{"formula": "tetragonal CHN", "sg": "I4mm", "xc": "rev-vdW-DF2", "electron band mass [m0]": 1.07}
{"formula": "Cd3ZnTe2Se2", "sg": "#6", "case": "P1 ordering, 58% unlike pairs", "xc": "DFT (r2SCAN)", "electron band mass [m0]": 0.10}
{"formula": "In3AlO6", "sg": "#146", "case": "at 9 GPa", "xc": "DFT (r2SCAN)", "electron band mass [m0]": 0.25}
{"formula": "LiScZr2O6", "sg": "#146", "xc": "DFT (PBEsol)", "electron band mass [m0]": 2.09}